La2Rh4CuBi3 (space group P-4m2) by HSE06 (remark: without LO-TO splitting) → highest optical phonon frequency at Γ 206 1/cm
Ge₄Si₇C (space group P3m1) by PET-MAD-S 1.6 (machine-learned potential) (remark: without LO-TO splitting) → highest optical phonon frequency at Γ 671 1/cm
CdPbAs₂ (space group I4̄2d) by PET-MAD-S 1.6 (machine-learned potential) (remark: without LO-TO splitting) → highest optical phonon frequency at Γ 200 1/cm
PtCo₄Ni (space group P3m1) by MACE-MPA-0 (machine-learned potential) (remark: without LO-TO splitting) → highest optical phonon frequency at Γ 252 1/cm
Rb₂TiWN₄ (space group I4̄) by PBEsol0+SOC (remark: without LO-TO splitting) → highest optical phonon frequency at Γ 1109 1/cm
InAlN₂ (space group P3m1) by PBEsol (remark: without LO-TO splitting) → highest optical phonon frequency at Γ 755 1/cm
GaIn₄AsBi₄ (space group R3m) by PET-OMat-S (machine-learned potential) (remark: without LO-TO splitting) → highest optical phonon frequency at Γ 188 1/cm
ScTa₂Ga₄ (space group I4/mmm) by MACE-MPA-0 (machine-learned potential) (remark: without LO-TO splitting) → highest optical phonon frequency at Γ 199 1/cm
Tl₆OSe₂ (space group P3̄m1) by MACE-MPA-0 (machine-learned potential) (remark: without LO-TO splitting) → highest optical phonon frequency at Γ 264 1/cm
Cd₆Hg₂Se₅Te₃ (space group P3m1) by Stillinger-Weber (force field) (remark: without LO-TO splitting) → highest optical phonon frequency at Γ 247 1/cm
TiSi (space group Cmmm), +1% uniaxial strain along [001] by PBEsol (remark: without LO-TO splitting) → highest optical phonon frequency at Γ 357 1/cm
Pb2Ti2O5 (space group P4/mmm) by vdW-DF3-opt2 (remark: without LO-TO splitting) → highest optical phonon frequency at Γ 523 1/cm
Ba₄AsSe₃ (space group Pm3̄m) by PBEsol (remark: without LO-TO splitting) → highest optical phonon frequency at Γ 131 1/cm
Mg₂YbWO₆ (space group R3) by SevenNet-0 (machine-learned potential) (remark: without LO-TO splitting) → highest optical phonon frequency at Γ 792 1/cm
InGa₅BP₇ (space group R3m) by PET-OMAD-S (machine-learned potential) (remark: without LO-TO splitting) → highest optical phonon frequency at Γ 708 1/cm
Na₂AgAuS₂ (space group P6̄m2) by PBEsol (remark: without LO-TO splitting) → highest optical phonon frequency at Γ 228 1/cm